DFT results

According to GGA-PBEsol, MnNa3H6 in R-3 has a minimum optical phonon frequency ω_min at the Γ point (imaginary modes negative) of 19.58 cm-1.

At the PET-OMat-S+D3(BJ) (machine-learned potential) level, CdLi2GeSe2Te2 in Fmm2 (+2% biaxial strain parallel to (010)) shows a volume of 27.4 A^3/atom.

According to DFT-LDA, Sn2Si2CGe3 in Amm2 (remark: without LO-TO splitting) has a top zone-centre optical mode of 525 cm-1.

According to rVV10, black P in Cmce (+1.5% shear strain between [100] and [001]) has a mean density of states in a window of roughly ±0.2 eV centred on EF of 0.022 states/eV per atom, a strain energy Es of 0.759 meV per atom and a shear stress component of 0.794 GPa.

According to LAK, L1₂-ordered AgPt3 (remark: doubtful) has a mean density of states in a window of roughly ±0.2 eV centred on EF of 0.947 states/eV per atom.

At the vdW-DF-cx level, Al4Co3Ru in P4/mmm shows a mean density of states in a window of roughly ±0.2 eV centred on EF of 0.400 states/eV per atom.

According to r²SCAN, Sn2Ge4SeTe5 in P3m1 has a minimum optical phonon frequency ω_min at the Γ point (imaginary modes negative) of 26.38 cm-1.

At the PET-OMAD-S (machine-learned potential) level, Ga3Ir3TiHf2Mg3 in Imm2 shows a volume of 15.7 A^3/atom.